{"formula": "gas-phase reaction CF3CHCHC(CF3)O → CF3CHCHCO + CF3", "xc": "optB88-vdW//PBE0-D3(BJ)", "remark": "not checked against measurements", "heat of reaction, ΔH, at 298 K [kJ/mol]": 294.7}
{"formula": "the gas-phase ligand exchange ScCl3 + AlH3 → ScHCl2 + AlH2Cl", "xc": "r2SCAN-D4//ωB97X-D3(BJ)", "remark": "not checked against measurements", "reaction enthalpy ΔHr (298 K) [kJ/mol]": 61.9}
{"formula": "gas-phase reaction SiCl(CH3)3 + cyclo[OSiH2OSiH2OSiH2] → Si(CH3)3(OSiH2OSiH2OSiH2Cl)", "case": "second reactant: a molecular model of a siloxane ring of three Si; surface modeled: silica", "xc": "PW6B95-D3(BJ)//ωB97X-D3(BJ)", "remark": "not checked against measurements", "reaction enthalpy ΔHr (298 K) [kJ/mol]": -23.4}
{"formula": "gas-phase reaction In(NEt2)3 + H2O → In(NEt2)2(OH) + HNEt2", "xc": "PBE0-D3(BJ)", "remark": "not checked against measurements", "ΔrH(298 K) [kJ/mol]": -23.2, "molar reaction entropy Δ_rS_m at 298 K and 1 bar [J/(mol K)]": 43}